Simulation summary

[DFT (PBE)] (110) AgF2Li surface (I-42d, No. 122), 9.2 Å thick layer: mean nearest-neighbor separation = 1.933 angstrom, slab thickness d between the centres of the outermost atoms = 8.123 angstrom, shortest nearest-neighbor distance = 1.781 angstrom
[DFT (PBE)] zinc, thin film exposing the (0001) face, thickness of about 7 Å, with substitution of the outermost Zn by Al: mean nearest-neighbor separation = 2.633 angstrom, distance between the outermost atomic planes = 4.846 angstrom, nearest-neighbor distance between a substituted site and the rest of the film = 2.860 angstrom
[DFT (PBEsol)] Al2BaNb2O12Sr3 (I4mm, No. 107) (remark: doubtful): harmonic mean of the directional hole effective masses = 1.420 m₀
[AM05] (001) rocksalt cadmium oxide surface, 11.8 Å thick layer (remark: doubtful): WF = 4.8 eV
[DFT (r2SCAN)] (001) Mo5W2 surface (C2/m, No. 12), 5.2 Å thick layer: WF = 3.8 eV
[DFT (r2SCAN)] HfSSe (P3m1, No. 156), two-dimensional crystal, 3-layer-thick film (remark: doubtful): conduction band minimum below the vacuum level = 5.0 eV
[MACE-MPA-0+D3(BJ) (machine-learned potential)] InTe (P63/mmc), Cd substituting for In, 1 in 16: substitution energy = 0.3 eV
[DFT (PBEsol)] GeO4Sn (Pmn21, No. 31), point defect v(Ge)^{0}, 24-atom simulation cell: mean radial displacement of the defect's first coordination shell (positive outward) = 0.129 angstrom, maximum host-atom displacement Δr_max = 0.311 angstrom
[DFT (PBEsol)] (001) Al2Ga2GeO8 surface (C2/m, No. 12), 15.2 Å thick layer: conduction band minimum below the vacuum level = 5.3 eV
[HSE06@PBE] orthorhombic germanium selenide: calculated band-gap energy = 1.1 eV; vs observed: band gap = 1.16 eV (orthorhombic)
[B3LYP+D3(BJ)-ATM] (11-20) InN2Sc surface (P3m1, No. 156), 8.9 Å thick layer: calculated direct gap Eg,dir = 2.641 eV
[DFT (r2SCAN)] (11-20) CSiW2 surface (P-6m2, No. 187), 8.9 Å thick layer: surface energy γ = 2.7 J m-2
[PBE+D3(BJ)] silica (P1, No. 1), point defect Ge(Si) (site 1 of 4), 1 in every 8 substituted: calculated largest eigenvalue gap in the neighborhood of the Fermi level = 5.261 eV, calculated HOMO-LUMO gap = 5.261 eV; vs observed: undoped SiO2 (amorphous, fused silica): band gap = 9.0 eV (298 K)
[PET-OMAD-S (machine-learned potential)] (100) NbO5Ta surface (Pmn21, No. 31), 9.6 Å thick layer: surface energy γ = 0.8 J m-2
[PET-OMat-S (machine-learned potential)] GeSi5 (Imm2, No. 44): formation enthalpy = 0.0 eV per atom
[r²SCAN+rVV10] Br6Rb2Se (I4/mmm, No. 139): calculated band-gap energy = 1.8 eV